According to a mean-field microkinetic model on r²SCAN+rVV10//rev-vdW-DF2 (worse than guessing on published processes), thermal ALD of Ir on Ir(111) from Ir(MeCp)(chd), then (CH3)3CNH2 (doses: 10 Pa for 2 s then 100 Pa for 10 s, with 5 s purges, chd: 1,3-cyclohexadiene) (remark: this model missed its lab check; the model has no sink for the precursor's carbon, so any that stays limits growth; no growth of Ir, with solid C favoured; that may be false, as this functional puts deposition too far uphill) has a net Ir growth per cycle (100 °C) of 0.00 atoms/nm², a net Ir growth per cycle (200 °C) of 0.00 atoms/nm², a net Ir growth per cycle (300 °C) of 0.00 atoms/nm² and a net Ir growth per cycle (400 °C) of 0.00 atoms/nm².
According to a mean-field microkinetic model on RPBE//rev-vdW-DF2 (worse than guessing on published processes), thermal atomic layer deposition of IrSi from sequential Ir(CH2CHCH2)(CO)3 and SiH3N(CH3)2 pulses on the silicon-terminated IrSi(011) surface (lattice parameters b < a < c) (doses: 10 Pa for 2 s then 100 Pa for 10 s, with 5 s purges) (remark: this model missed its lab check; growth from the precursor alone may be false; the model has no sink for the precursor's carbon, so any that stays limits growth; unlimited, CVD-like growth from an endless supply of gas, with solid C favoured) has a net Ir growth per cycle (400 °C) of 350 atoms/nm² and a net Si growth per cycle (400 °C) of 360 atoms/nm².